Calculated properties

| compound | space group | method | result |
|---|---|---|---|
| HfNbF6 | Fm-3m | r²SCAN | calculated density 4.30 g cm⁻³; decomposition energy ΔE_d (compound minus competing phases) 220 meV atom⁻¹; cohesive energy (E_coh) 5.64 eV atom⁻¹ |
| Zr3HfRb2O9 | P2_1/m, #11 | r²SCAN | calculated density 5.50 g cm⁻³; cohesive energy (E_coh) 6.66 eV atom⁻¹ |
| Fe3Co3Pt2 | P-6m2 | r²SCAN | calculated density 12.08 g cm⁻³; decomposition energy ΔE_d (compound minus competing phases) 138 meV atom⁻¹; cohesive energy (E_coh) 5.06 eV atom⁻¹; DOS at the Fermi level 0.77 per eV per atom |
| NbLiN2 | Cm, #8 | r2SCAN+rVV10 | calculated density 5.13 g cm⁻³; cohesive energy (E_coh) 5.64 eV atom⁻¹ |
| RuV(BO3)2 | R-3 | r2SCAN+U | calculated density 4.92 g cm⁻³; decomposition energy ΔE_d (compound minus competing phases) 35 meV atom⁻¹ |
| AuCu3-type Ga3Lu | - | r²SCAN | calculated density 8.84 g cm⁻³; decomposition energy ΔE_d (compound minus competing phases) -25 meV atom⁻¹; cohesive energy (E_coh) 3.71 eV atom⁻¹; DOS at the Fermi level 0.41 per eV per atom |
| BeNi2Si | Fm-3m, #225 | r²SCAN | calculated density 6.55 g cm⁻³; decomposition energy ΔE_d (compound minus competing phases) -26 meV atom⁻¹; cohesive energy (E_coh) 4.96 eV atom⁻¹; DOS at the Fermi level 0.39 per eV per atom |
| Ni2VSb3 | Cmcm, #63 | r2SCAN+rVV10 | calculated density 8.15 g cm⁻³; cohesive energy (E_coh) 4.10 eV atom⁻¹; DOS at the Fermi level 0.36 per eV per atom |
| TcTaO4 | P-1, #2 | r²SCAN | calculated density 8.50 g cm⁻³; decomposition energy ΔE_d (compound minus competing phases) 105 meV atom⁻¹; cohesive energy (E_coh) 6.59 eV atom⁻¹; DOS at the Fermi level 0.20 per eV per atom |
| Hg3Ag2S4 | P-1, #2 | r2SCAN+rVV10 | calculated density 7.73 g cm⁻³; decomposition energy ΔE_d (compound minus competing phases) 24 meV atom⁻¹; cohesive energy (E_coh) 2.49 eV atom⁻¹ |
| BiMn2Sr2As3 | Imm2, #44 | r2SCAN+rVV10 | calculated density 6.08 g cm⁻³; cohesive energy (E_coh) 3.71 eV atom⁻¹ |
| TcRb2OF4 | P4/mmm, #123 | r²SCAN | calculated density 3.97 g cm⁻³; decomposition energy ΔE_d (compound minus competing phases) -13 meV atom⁻¹; cohesive energy (E_coh) 4.42 eV atom⁻¹ |
| CrO2Cl2 | Fdd2, #43 | PBE | calculated density 1.65 g cm⁻³; decomposition energy ΔE_d (compound minus competing phases) -62 meV atom⁻¹; cohesive energy (E_coh) 3.93 eV atom⁻¹ |
| Be2CaN2 | Pnma, #62 | r²SCAN | calculated density 3.16 g cm⁻³; decomposition energy ΔE_d (compound minus competing phases) 157 meV atom⁻¹; cohesive energy (E_coh) 4.97 eV atom⁻¹ |
| Fe3Co4RhB2 | P4/mbm | PBE | calculated density 8.22 g cm⁻³; decomposition energy ΔE_d (compound minus competing phases) 65 meV atom⁻¹; cohesive energy (E_coh) 5.44 eV atom⁻¹; DOS at the Fermi level 0.38 per eV per atom |
| TiMgLi2O4 | P4/nmm, #129 | PBE | calculated density 3.43 g cm⁻³; decomposition energy ΔE_d (compound minus competing phases) 26 meV atom⁻¹; cohesive energy (E_coh) 5.44 eV atom⁻¹ |